* bixbyite In2O3 (Ia-3, #206), substitutional Cu on the In site (Cu_{In}), charge 0, spin 1, on the In site with 6 O at a mean 2.18 Å, about S6 symmetry, nucleus: In with 6 O at 2.13 to 2.24 Å, 3.81 Å from the atom with the most spin, mean of 6 alike: HSE (remark: the sign means little, as η is near 1) ¹¹⁵In nuclear quadrupole coupling constant 115 MHz, EFG asymmetry parameter η 0.98